Simulation summary

| Compound | Space group | Case | Functional | Remark | Substitution energy [eV] |
|---|---|---|---|---|---|
| K3HWOS4 | Pmn21 | selenium replacing sulfur (site 2 of 3), 1 in 16 | r²SCAN | - | 0.37 |
| V3MnIr4 | Cmmm | cobalt replacing iridium (site 2 of 2), 1 in 16 | SevenNet-l3i5 (machine-learned potential) | - | 0.43 |
| WAlO4 | Cmmm | lanthanum replacing tungsten, 1 in 4 | r²SCAN | - | -2.32 |
| HfPt3Se5Te3 | P3m1 | sulfur replacing tellurium (site 2 of 3), 1 in 9 | HSE06+D3(BJ) | doubtful: it includes the strain energy of another functional's geometry | -1.24 |
| tetragonal silver indium sulfide | - | yttrium replacing silver, 1 in 8 | r²SCAN | - | -1.56 |
| Mg3Y4Ir | P4/mmm | lutetium replacing yttrium (14-fold site), 1 in 16 | r²SCAN | - | 0.11 |
| ytterbium rhodium silicide | I4/mmm | iron replacing rhodium, 1 in 10 | r²SCAN | - | 1.74 |
| MgLa2Ga2 | P4/mbm | lithium replacing gallium, 1 in 12 | r²SCAN | - | 1.29 |
| RhNi2Al3 | P4/mmm | silver replacing nickel, 1 in 8 | SevenNet-0 (machine-learned potential) | - | 1.53 |
| IrCuAl2 | Cmme | silicon replacing aluminum (12-fold site), 1 in 24 | HSE | - | 1.12 |
| Ti3WAl2 | P4/mmm | rhenium replacing tungsten, 1 in 4 | r²SCAN | - | -0.89 |
| KAgF6 | R-3m | mercury replacing silver, 1 in 4 | LDA | doubtful: it includes the strain energy of another functional's geometry | 0.47 |
| iron trigallide | P42/mnm | nitrogen replacing gallium (3-fold site), 1 in 24 | HSE | doubtful: it includes the strain energy of another functional's geometry | 3.67 |
| AlB2-type manganese diboride | - | lithium replacing manganese, 1 in 8 | r²SCAN | not the ground state | -0.09 |
| In7P6As | Imm2 | germanium replacing phosphorus (site 3 of 3), 1 in 12 | r²SCAN | - | 1.65 |
| LaScPd6 | P4/mmm | In substituting for Pd (next to 8 Pd and 4 Sc), 1 in 24 | HSE | doubtful: it includes the strain energy of another functional's geometry | -0.78 |